Simulation summary

HSE06 predicts that wurtzite GaN with 66.7% Sc on the cation sublattice (relaxed lattice parameters and positions (zero stress), one Sc₃₂Ga₁₆N₄₈ SQS, no configurational averaging) (remark: not checked against measurements) has a longitudinal sound speed along c at open circuit of 7.22 km/s.